Calculated properties

* Pd₂HfSb in P6₃/mmc: DFT-r2SCAN average Bader volume per Pd atom 18.8 Å3, average Bader volume per Hf atom 14.5 Å3, average Bader volume per Sb atom 21.7 Å3
* Li₂CaRuF₈ in Cmmm: DFT-r2SCAN average Bader volume per Li atom 3.1 Å3, average Bader volume per Ca atom 11.9 Å3, average Bader volume per Ru atom 10.6 Å3, average Bader volume per F atom 14.9 Å3
* UNbB₄ in P6/mmm: DFT-r2SCAN average Bader volume per U atom 16.8 Å3, average Bader volume per Nb atom 11.4 Å3, average Bader volume per B atom 8.2 Å3
* MnP₄O₁₁ in P2₁/c: r²SCAN+U average Bader volume per Mn atom 9.9 Å3, average Bader volume per P atom 2.9 Å3, average Bader volume per O atom 16.8 Å3
* LaThNi2 in P21/m: DFT-r2SCAN average Bader volume per La atom 23.9 Å3, average Bader volume per Th atom 24.4 Å3, average Bader volume per Ni atom 20.3 Å3
* Cu3Sn4 in C2/m: DFT-r2SCAN average Bader volume per Cu atom 14.5 Å3, average Bader volume per Sn atom 23.6 Å3
* K₂TiTeSe₂ in Cmcm: r²SCAN+rVV10 average Bader volume per K atom 22.6 Å3, average Bader volume per Ti atom 10.8 Å3, average Bader volume per Te atom 55.9 Å3, average Bader volume per Se atom 36.4 Å3
* Y2Co2NiB6 in Cmmm: DFT-r2SCAN average Bader volume per Y atom 12.6 Å3, average Bader volume per Co atom 11.2 Å3, average Bader volume per Ni atom 11.7 Å3, average Bader volume per B atom 9.1 Å3
* Na₂SnGe₂O₆(OH)₂ in P-1: DFT-r2SCAN average Bader volume per Na atom 8.2 Å3, average Bader volume per Sn atom 9.8 Å3, average Bader volume per Ge atom 7.8 Å3, average Bader volume per O atom 16.1 Å3, average Bader volume per H atom 2.8 Å3
* CaRuIn₄ in Pmma: DFT-r2SCAN average Bader volume per Ca atom 15.5 Å3, average Bader volume per Ru atom 22.0 Å3, average Bader volume per In atom 25.5 Å3
* La₇Bi₃N₂ in I4/mmm: r²SCAN+rVV10 average Bader volume per La atom 24.7 Å3, average Bader volume per Bi atom 47.0 Å3, average Bader volume per N atom 14.4 Å3
* KCeP₄O₁₂ in P2₁/c: r²SCAN+U average Bader volume per K atom 18.6 Å3, average Bader volume per Ce atom 17.6 Å3, average Bader volume per P atom 2.9 Å3, average Bader volume per O atom 16.3 Å3
* C19H11Cl2F3N4O in Cc: r²SCAN+rVV10 average Bader volume per C atom 9.7 Å3, average Bader volume per H atom 5.9 Å3, average Bader volume per O atom 17.3 Å3, average Bader volume per N atom 15.4 Å3, average Bader volume per Cl atom 29.9 Å3, average Bader volume per F atom 15.5 Å3
* LaSc₂Cu₉ in P6₃/mmc: DFT-r2SCAN average Bader volume per La atom 20.5 Å3, average Bader volume per Sc atom 11.7 Å3, average Bader volume per Cu atom 15.3 Å3
* Co₂MnSi in P4/mmm: DFT-r2SCAN average Bader volume per Co atom 11.3 Å3, average Bader volume per Mn atom 9.6 Å3, average Bader volume per Si atom 11.5 Å3
* LaTaIr₂Al in I-4m2: DFT-r2SCAN average Bader volume per La atom 20.8 Å3, average Bader volume per Ta atom 15.4 Å3, average Bader volume per Ir atom 28.4 Å3, average Bader volume per Al atom 6.8 Å3
* SrCe₅P₆ in C2/m: r²SCAN+rVV10 average Bader volume per Sr atom 18.6 Å3, average Bader volume per Ce atom 21.0 Å3, average Bader volume per P atom 31.5 Å3
* Sc₂Au₂Ga in P4/mbm: DFT-r2SCAN average Bader volume per Sc atom 11.0 Å3, average Bader volume per Au atom 26.4 Å3, average Bader volume per Ga atom 22.1 Å3
* SrAg₂Al₂ in I4/mmm: DFT-r2SCAN average Bader volume per Sr atom 19.7 Å3, average Bader volume per Ag atom 27.9 Å3, average Bader volume per Al atom 17.9 Å3
* MnFe₃As₄ in Pm: DFT-r2SCAN average Bader volume per Mn atom 10.7 Å3, average Bader volume per Fe atom 11.0 Å3, average Bader volume per As atom 18.5 Å3
* La3IrSb in Pnma: r²SCAN+rVV10 average Bader volume per La atom 25.8 Å3, average Bader volume per Ir atom 35.1 Å3, average Bader volume per Sb atom 42.4 Å3
* Y₂MgRh₄Si₃ in P-4m2: DFT-r2SCAN average Bader volume per Y atom 15.0 Å3, average Bader volume per Mg atom 5.4 Å3, average Bader volume per Rh atom 22.3 Å3, average Bader volume per Si atom 14.8 Å3
* BaTh2ZnP4 in Cmcm: r²SCAN+rVV10 average Bader volume per Ba atom 27.5 Å3, average Bader volume per Th atom 22.0 Å3, average Bader volume per Zn atom 14.1 Å3, average Bader volume per P atom 30.5 Å3
* La₃BiTe₂ in Immm: r²SCAN+rVV10 average Bader volume per La atom 25.0 Å3, average Bader volume per Bi atom 46.0 Å3, average Bader volume per Te atom 43.4 Å3
* CaZn₂(AsO₄)₂ in P-1: DFT-r2SCAN average Bader volume per Ca atom 12.2 Å3, average Bader volume per Zn atom 10.8 Å3, average Bader volume per As atom 7.6 Å3, average Bader volume per O atom 15.8 Å3
* Sc₂GeSi in P2₁/m: DFT-r2SCAN average Bader volume per Sc atom 11.8 Å3, average Bader volume per Ge atom 25.6 Å3, average Bader volume per Si atom 24.9 Å3
* CeEuAgTe₃ in Cmcm: r²SCAN+rVV10 average Bader volume per Ag atom 22.4 Å3, average Bader volume per Ce atom 22.2 Å3, average Bader volume per Eu atom 22.6 Å3, average Bader volume per Te atom 40.5 Å3
* FrAmCl6 in R-3m: r²SCAN+rVV10 average Bader volume per Fr atom 40.2 Å3, average Bader volume per Am atom 16.6 Å3, average Bader volume per Cl atom 33.2 Å3
* Ba₃Sn₂O₇ in Cmmm: r²SCAN+rVV10 average Bader volume per Ba atom 22.9 Å3, average Bader volume per Sn atom 9.4 Å3, average Bader volume per O atom 13.8 Å3
* LuSi in Cmcm: DFT-r2SCAN average Bader volume per Lu atom 15.6 Å3, average Bader volume per Si atom 24.0 Å3
* Mg₄Ag₃Ga₂ in C2/m: DFT-r2SCAN average Bader volume per Mg atom 6.5 Å3, average Bader volume per Ag atom 27.2 Å3, average Bader volume per Ga atom 27.5 Å3
* Zn2Ti3O8 in P4332: DFT-r2SCAN average Bader volume per Zn atom 10.4 Å3, average Bader volume per Ti atom 6.9 Å3, average Bader volume per O atom 13.2 Å3